crystal	case	functional	remark	result
a 5-layer stack of WSe2 in AbA BaB AbA BaB AbA stacking	sites lettered from the bottom, anions in capitals	rev-vdW-DF2 with spin-orbit coupling	not checked against measurements	⟨φ⟩_2 − ⟨φ⟩_1 (layer averages of the electrostatic potential at the atoms, numbered from the lowest layer) 9.3 mV; ⟨φ⟩_3 − ⟨φ⟩_2 (layer averages of the electrostatic potential at the atoms, numbered from the lowest layer) 0.1 mV; ⟨φ⟩_4 − ⟨φ⟩_3 (layer averages of the electrostatic potential at the atoms, numbered from the lowest layer) -0.1 mV; ⟨φ⟩_5 − ⟨φ⟩_4 (layer averages of the electrostatic potential at the atoms, numbered from the lowest layer) -9.3 mV
C2 adsorbate on Mo5Si3(110), Si-terminated	-	rev-vdW-DF2	this method missed its lab check	formation energy relative to CH4(g) and H2(g) 4.20 eV
rutile TiO2	F_O, charge 0, spin 1/2, about Cs symmetry, nucleus: Ti with 5 O at 1.98 to 2.04 Å and 1 F at 2.08 Å, with the most spin	HSE06	not checked against measurements	quadrupole coupling constant eQV_zz/h for titanium-47 26.6 MHz; EFG asymmetry parameter η 0.86
bare (100) face of TiN	dicarbonyl(cyclopentadienyl)cobalt adsorbed, 1.16 nm² cell	transition-state theory on optB88-vdW//r2SCAN+rVV10	not checked against measurements; the adsorbed molecule has a nearly broken bond	Arrhenius E_des for intact molecular desorption at 250 °C 2.06 eV; log10 of the molecular desorption rate constant in s⁻¹ at 150 °C -7.1; log10 of the molecular desorption rate constant in s⁻¹ at 250 °C -2.4; log10 of the molecular desorption rate constant in s⁻¹ at 350 °C 0.8; log10 of the molecular desorption rate constant in s⁻¹ at 450 °C 3.0
NH2/NH-terminated amorphous Si3N4 (4.3 NH2/nm², 4.3 NH/nm²)	tricarbonyl(trimethylenemethane)ruthenium adsorbed on a full inhibitor layer of acetylacetone (enol) (bound by Hacac + NH2* → C5H7O2* + NH3; 3.4 per nm²), less one molecule per cell,, 1.16 nm² cell	rev-vdW-DF2//r2SCAN+rVV10	not checked against measurements; one patch of a glass that a learned potential made; the slab has a lower form	molecular ΔE_ads (negative for binding) -0.58 eV
otherwise clean Si(001)-2×1 with one P atom in the nearest top site of the same kind that isn't bonded to the site	reaction PH2* → PH* + H* (decomposition of an adsorbed fragment; the group's H moves to a surface Si atom that is two bonds from its site, and its P atom bonds to a surface Si atom that is bonded to its site) at the two atoms of one dimer (Si-PH2 and Si-H), 2.36 nm² cell	r2SCAN+rVV10	this method missed its lab check on barriers; a bare dimer is flat rather than buckled in some state; a structure isn't fully relaxed; its electronic state is in doubt	E_a 0.84 eV; reverse activation energy 1.06 eV
HfCp(NMe2)3 adsorbed on fluorinated wurtzite ZnO(10-10), with 11.9 F per nm²	coverage 0.50 per nm², intact	RPBE-D3//r2SCAN+rVV10	not checked against measurements; the surface is metastable, as it has a lower form; a bond of the surface opens	adsorption energy, negative when adsorption is favourable -2.12 eV
gaseous Bi(OH)3	name: trihydroxobismuth	ωB97M-V without VV10//ωB97X-D3(BJ)	not checked against measurements	mean static electronic polarizability ⟨α⟩ 8.19 Å3